{"compound": "C12H12Cl4N2Pd", "space_group": "P-1, #2", "method": "vdW-DF3-opt2", "remark": "doubtful", "directionally averaged hole effective mass (harmonic mean) [m_0]": 2.699}
{"compound": "BaSr3SeTe3", "space_group": "Amm2", "system": "-1% biaxial strain in the (010) plane", "method": "GLLB-SC", "directionally averaged hole effective mass (harmonic mean) [m_0]": 0.463}
{"compound": "chalcopyrite CuGaS2", "space_group": "I-42d", "method": "LDA", "directionally averaged hole effective mass (harmonic mean) [m_0]": 0.318, "experiment": "hole mass 0.69 m_e (chalcopyrite)"}
{"compound": "Cu3AuS2", "space_group": "R32, #155", "system": "+4.5% uniaxial strain along [0001]", "method": "r2SCAN", "directionally averaged hole effective mass (harmonic mean) [m_0]": 1.859, "energy relative to the unstrained structure [meV per atom]": 4.358, "longitudinal stress in uniaxial tension (+) or compression (−) [GPa]": 1.478}
{"compound": "Al6Si5", "space_group": "R-3c", "system": "at 10 GPa", "method": "SCAN", "directionally averaged hole effective mass (harmonic mean) [m_0]": 0.370}
{"compound": "BaSrZr2O6", "space_group": "Imm2, #44", "system": "+2% uniaxial strain along [100]", "method": "AM05", "remark": "doubtful", "directionally averaged hole effective mass (harmonic mean) [m_0]": 2.418}
{"compound": "2H-silicon", "system": "+2.25% shear strain between [11-20] and [0001]", "method": "LDA", "remark": "doubtful: the gap is so narrow that the bands may be inverted", "directionally averaged hole effective mass (harmonic mean) [m_0]": 0.268, "experiment": "unstrained Si (diamond, Fd-3m): hole mass 0.5 m_e (298 K)"}
{"compound": "ReO3-type tungsten trioxide", "system": "at 20 GPa", "method": "HSE06", "remark": "doubtful", "directionally averaged hole effective mass (harmonic mean) [m_0]": 1.497}
{"compound": "C5H12O4", "space_group": "I-4, #82", "method": "SCAN", "directionally averaged hole effective mass (harmonic mean) [m_0]": 2.987}
{"compound": "SnSi2O6", "space_group": "C222, #21", "method": "rev-vdW-DF2", "remark": "doubtful", "directionally averaged hole effective mass (harmonic mean) [m_0]": 1.956}
{"compound": "CrFCl2", "space_group": "Immm", "system": "-1% biaxial strain in the (001) plane", "method": "HSE06", "directionally averaged hole effective mass (harmonic mean) [m_0]": 1.743, "largest local magnetic moment (spin contribution) [μB]": 2.915}
{"compound": "Li2InICl2", "space_group": "I-42m, #121", "method": "PBEsol", "remark": "doubtful", "directionally averaged hole effective mass (harmonic mean) [m_0]": 1.209}
{"compound": "Y2TaN3O", "space_group": "Immm, #71", "method": "BEEF-vdW", "directionally averaged hole effective mass (harmonic mean) [m_0]": 0.295}
{"compound": "Ba2CuO2F", "space_group": "R-3m, #166", "method": "r2SCAN+rVV10", "remark": "doubtful", "directionally averaged hole effective mass (harmonic mean) [m_0]": 5.349}
{"compound": "RbBrF", "space_group": "I4/mmm, #139", "system": "on the lattice of RbClF", "method": "r2SCAN", "directionally averaged hole effective mass (harmonic mean) [m_0]": 2.034}
{"compound": "titanium orthosilicate", "space_group": "I4_1/a, #88", "system": "+1.5% uniaxial strain along [110]", "method": "TASK", "remark": "doubtful", "directionally averaged hole effective mass (harmonic mean) [m_0]": 1.582}
{"compound": "hafnium disulfide", "space_group": "P-3m1, #164", "system": "on the lattice of HfSe2", "method": "r2SCAN+D3(BJ)", "directionally averaged hole effective mass (harmonic mean) [m_0]": 0.985}
{"compound": "Ba2Sc2S5", "space_group": "Ima2", "system": "on the lattice of Ba2Lu2S5", "method": "BLYP", "directionally averaged hole effective mass (harmonic mean) [m_0]": 0.507}
{"compound": "Zn2SSe", "space_group": "Cm, #8", "system": "+1% uniaxial strain along [100]", "method": "r2SCAN", "directionally averaged hole effective mass (harmonic mean) [m_0]": 0.424, "energy relative to the unstrained structure [meV per atom]": 0.610, "longitudinal stress in uniaxial tension (+) or compression (−) [GPa]": 0.894}
{"compound": "Li2HgSiSe3Te", "space_group": "P1, #1", "system": "P1 order with 50% unlike pairs", "method": "HLE16", "remark": "doubtful", "directionally averaged hole effective mass (harmonic mean) [m_0]": 1.222}
{"compound": "AlGaS2Se", "space_group": "Cm, #8", "method": "r2SCAN", "directionally averaged hole effective mass (harmonic mean) [m_0]": 0.817, "G_Hill [GPa]": 23.75, "isotropic Young's modulus in the Voigt–Reuss–Hill (VRH) scheme [GPa]": 58.44, "Poisson's ratio (Voigt–Reuss–Hill average)": 0.230, "longitudinal sound speed in the polycrystalline material [km/s]": 4.411}
{"compound": "Cd3Mg3TeS3Se2", "space_group": "Cm", "method": "r2SCAN", "remark": "doubtful", "directionally averaged hole effective mass (harmonic mean) [m_0]": 0.551}
{"compound": "KLiSn4Cl10", "space_group": "I422, #97", "system": "at 4.5 GPa", "method": "revTPSS", "directionally averaged hole effective mass (harmonic mean) [m_0]": 0.955}
{"compound": "MgCd2Te3", "space_group": "C2, #5", "method": "optB88-vdW", "directionally averaged hole effective mass (harmonic mean) [m_0]": 0.386}
{"compound": "K2PdSe2", "space_group": "Cmc2_1, #36", "method": "revTPSS", "remark": "doubtful", "directionally averaged hole effective mass (harmonic mean) [m_0]": 1.532}
{"compound": "Rb2SnCl4I2", "space_group": "I4/mmm, #139", "method": "r2SCAN", "directionally averaged hole effective mass (harmonic mean) [m_0]": 1.178, "median photon energy hν for optical transitions [eV]": 8.221}
{"compound": "scheelite strontium tungstate", "space_group": "I4_1/a, #88", "method": "rMGGAC", "directionally averaged hole effective mass (harmonic mean) [m_0]": 2.557}
{"compound": "InPS", "space_group": "C2/m, #12", "method": "optB88-vdW", "remark": "doubtful", "directionally averaged hole effective mass (harmonic mean) [m_0]": 0.950}
{"compound": "LiH3O2", "space_group": "C2/m, #12", "system": "+1.5% biaxial strain in the (001) plane", "method": "r2SCAN+D4", "remark": "doubtful", "directionally averaged hole effective mass (harmonic mean) [m_0]": 3.407}
{"compound": "AgHgSI", "space_group": "Pmma, #51", "method": "LDA", "directionally averaged hole effective mass (harmonic mean) [m_0]": 1.200}
{"compound": "Ag2AlBO4", "space_group": "I-4", "method": "r2SCAN", "remark": "doubtful", "directionally averaged hole effective mass (harmonic mean) [m_0]": 3.000}
{"compound": "Ge3Cl2Br4", "space_group": "P-3m1, #164", "system": "+3.6% biaxial strain in the (0001) plane", "method": "r2SCAN+rVV10", "directionally averaged hole effective mass (harmonic mean) [m_0]": 1.378, "energy relative to the unstrained structure [meV per atom]": 10.43, "half-trace of the in-plane stress tensor (compression negative) [GPa]": 1.648}